DFT results

compound  system  method  remark  bond length N-Si [Å]  bond length N-Hf (to the adsorbate) [Å]
(0001) surface of β-Si₃N₄ with NH₂ and NH coverages of 6.0 and 6.0 nm⁻²  surface N atom (bonded to 2 Si, and to Hf of the adsorbate; 1.5 Å below the adsorbate-free surface's top heavy atom) beside the adsorbed product of the step N-H* + HfBr4 → N-HfBr3* + HBr, adsorbed at an areal density of 0.67/nm²  r2SCAN+rVV10  the product may have lower forms  1.70  2.09